Simulation summary

Q: What does DFT-HSE06 give for Zr$_{3}$LiPO$_{5}$ (P3m1, #156)?
A: The average volume per atom is 12.7 Å^3/atom.